First-principles data

PBE+D3(BJ) run on K12C2TeSe [P2/m] (remark: doubtful: it includes the strain energy of another functional's geometry) finished: energy of mixing from K6CSe and K6CTe in the R-3m structure = -0.959 meV/atom